First-principles data

DFT-HSE06 predicts that ZrFeBiSrO6 in No. 146 (remark: not the ground state) has a shear modulus (Hill average) of 65.24 GPa, a Young's modulus (Hill average) of 166.3 GPa, an elastic constant C11 of 242.8 GPa, an elastic constant C12 of 112.6 GPa, an elastic constant C13 of 59.81 GPa and an elastic constant C33 of 182.0 GPa.